First-principles data

crystal	case	functional	remark	segregation energy from interstitial solution in bulk silicon to the energetically most favourable site (negative if bound) [eV]
interstitial Cu at the Σ7 (321)[-111] symmetric tilt grain boundary in diamond-cubic Si	charge +1, one solute atom per 1.66 nm²	hybrid DFT (HSE06)	not checked against measurements; no finite-size charge correction	-0.47